{"compound": "ordered Hf0.5Ti0.5C", "space_group": "P4/mmm", "method": "r²SCAN", "enthalpy of formation [eV per atom]": -1.0}
{"compound": "SnAlV4", "space_group": "Cmmm", "method": "r²SCAN", "dNN(V–V) [angstrom]": 2.56, "shortest V–Al distance [angstrom]": 2.77, "shortest V–Sn distance [angstrom]": 2.77}
{"compound": "HfRb2Si2O7", "space_group": "P21/m", "method": "r²SCAN", "average volume of rubidium atoms by Bader partitioning [Å3]": 23.8, "average volume of hafnium atoms by Bader partitioning [Å3]": 9.9, "average volume of silicon atoms by Bader partitioning [Å3]": 2.8, "average volume of oxygen atoms by Bader partitioning [Å3]": 15.9}
{"compound": "SrNiS2O8", "space_group": "R-3", "method": "r²SCAN+U", "elastic constant C11 [GPa]": 145, "elastic constant C12 [GPa]": 44.7, "elastic constant C13 [GPa]": 43.4, "elastic constant C33 [GPa]": 85.8, "elastic constant C44 [GPa]": 47.0, "elastic constant C14 [GPa]": 11.1}
{"compound": "GaAgRuLa2", "space_group": "P21/m", "method": "r²SCAN", "real part of the dielectric constant at a wavelength of 633 nm": -1.9, "imaginary permittivity ε″ at 633 nm": 22}
{"compound": "PuYS3", "space_group": "Pnma", "method": "r²SCAN", "n-type DOS effective mass [m0]": 0.45, "effective density of states in the conduction band at 300 K [cm⁻³]": 7.5e+18, "spacing of the two lowest conduction bands in the spin channel of the CBM [eV]": 0.16, "energy distance to the bottom of the conduction band of opposite spin [eV]": 0.26, "hole effective mass mh* [m0]": 2.6, "hole DOS effective mass [m0]": 2.3}
{"compound": "C16H6Cu2N16", "space_group": "P21/c", "method": "r²SCAN+rVV10", "elastic constant C11 [GPa]": 49.1, "elastic constant C12 [GPa]": 15.5, "elastic constant C13 [GPa]": 13.6, "elastic constant C22 [GPa]": 14.8, "elastic constant C23 [GPa]": 12.0, "elastic constant C33 [GPa]": 34.2}
{"compound": "PuCdK2S4", "space_group": "P2/m", "method": "r²SCAN+rVV10", "VBM-referenced center of mass of the occupied Pu 5f partial DOS [eV]": -1.35, "S 3p orbital occupancy per atom": 4.9, "VBM-referenced center of mass of the occupied S 3p partial DOS [eV]": -1.89}
{"compound": "RhCoW2", "space_group": "P4/mmm", "method": "r²SCAN", "wavelength of the dip in reflectivity [nm]": 420, "dip reflectance [%]": 56}
{"compound": "KEuS2O8", "space_group": "P-3m1", "method": "r²SCAN", "volume per atom [Å3/atom]": 17}
{"compound": "Na3Ac2UTe6", "space_group": "C2/m", "method": "r²SCAN+rVV10", "Te 5s orbital occupancy per atom": 1.7, "VBM-referenced center of mass of the occupied Te 5s partial DOS [eV]": -10.92, "Te 5p orbital occupancy per atom": 4.7, "VBM-referenced center of mass of the occupied Te 5p partial DOS [eV]": -2.54}
{"compound": "Cu2TbLiP2", "space_group": "P-3m1", "method": "r²SCAN", "terbium 5d density of states at the Fermi energy per eV per terbium atom": 0.12, "copper 3d density of states at the Fermi energy per eV per copper atom": 0.027, "phosphorus 3p density of states at the Fermi energy per eV per phosphorus atom": 0.061}
{"compound": "In8Pd3Sr3", "space_group": "Immm", "method": "r²SCAN", "average volume of strontium atoms by Bader partitioning [Å3]": 20.3, "average volume of palladium atoms by Bader partitioning [Å3]": 24.7, "average volume of indium atoms by Bader partitioning [Å3]": 27.2}
{"compound": "C6H14CuN2O6", "space_group": "P21", "method": "r²SCAN+rVV10", "mh* along b [m0]": 3.2, "effective mass of holes in the a direction [m0]": 16}
{"compound": "MoTiAs2", "space_group": "P-3m1", "method": "r²SCAN", "ħω_p (intraband, unscreened) [eV]": 3.06, "smallest principal value of unscreened ħω_p [eV]": 2.86, "lowest volume plasmon energy Ep [eV]": 20.62, "−ε′/ε″ (633 nm)": 0.07, "solar absorptance at zero transmittance [%]": 43, "fraction of daylight transmitted by a 10-nm-thick film [%]": 24}
{"compound": "Sc4Ga3Ge", "space_group": "Pmm2", "method": "r²SCAN", "calculated electronic band gap [eV]": 0.0}
{"compound": "LaFeGa4", "space_group": "Pmma", "method": "r²SCAN", "log-log slope of magnetic moment versus volume": 2.31, "bulk modulus B [GPa]": 75.3}
{"compound": "LiCs2P", "space_group": "Cmcm", "method": "r²SCAN+rVV10", "effective mass of electrons along the crystallographic c axis [m0]": 0.26, "me*[010] [m0]": 0.27, "effective mass of electrons along the crystallographic a axis [m0]": 0.28}
{"compound": "ordered SrTe0.25S0.75", "space_group": "R-3m", "method": "r²SCAN+rVV10", "band-gap shift per unit pressure [meV/GPa]": -59.9, "calculated V(dE_g/dV) [eV]": 2.93, "calculated logarithmic volume derivative of the minimum direct bandgap [eV]": 2.25, "bulk modulus B [GPa]": 48.9}
{"compound": "C4H8ClF2NO2", "space_group": "P21/c", "method": "r²SCAN+rVV10", "me*[010] [m0]": 3.9, "effective mass mn* for electrons 17° away from the c axis [m0]": 4.1, "conduction-band effective mass 17° off the bc-plane normal [m0]": 13}
{"compound": "V3ICl7", "space_group": "P3m1", "method": "r²SCAN+U+rVV10", "log-log slope of magnetic moment versus volume": 0.04, "bulk modulus B [GPa]": 14.4}
{"compound": "YHIBr", "space_group": "R3m", "method": "r²SCAN+rVV10", "m* of holes parallel to the (001) plane [m0]": 0.88, "hole mass parallel to the c-axis [m0]": 1.5}
{"compound": "Ti2NbFe3", "space_group": "P4/mmm", "method": "r²SCAN", "real part of the dielectric constant at a wavelength of 633 nm": 2.7, "imaginary permittivity ε″ at 633 nm": 21}
{"compound": "ZnCo2YGe2", "space_group": "P-3m1", "method": "r²SCAN", "enthalpy of formation [eV per atom]": -0.4}